Computed values

| Crystal | Space group | Case | Method | Remark | Result |
|---|---|---|---|---|---|
| diamond cubic Si | Fd-3m, #227 | Rh_Si center, defect charge of -1 | DFT-r2SCAN | rough, as its electronic state depends on the k-points; its structure depends on the supercell's size | dNN(Rh–Si) 2.28 Å; Rh–Si stretching force constant for the nearest Si atom 10.2 eV/Å²; d(Rh–Si) for the 2nd–3rd nearest Si atoms 2.29 Å; k_stretch(Rh–Si) for the 2nd–3rd closest Si atoms to Rh 8.9 eV/Å²; separation between rhodium and its 4th closest neighboring silicon atom 2.32 Å; Rh–Si stretching force constant for the 4th nearest Si atom 9.4 eV/Å² |
| 4H-SiC | - | Rh_C center, 4H structure, rhodium off-center at the quasicubic carbon site, in the -1 charge state | DFT-PBEsol | from a small supercell, whose images affect the defect strongly | distance r(Rh–Si) to the 3 nearest Si atoms adjacent to Rh or to its site before relaxation 2.22 Å; Rh–Si stretching force constant for the 3 nearest Si atoms among the neighbors of Rh and of its initial site 12.4 eV/Å²; d(Rh–Si) for the 4th closest Si atom among the neighbours of Rh and of its initial site 2.24 Å; radial force constant for the 4th shortest Rh–Si contact (counting Si atoms neighbouring Rh or its unrelaxed site) 12.6 eV/Å² |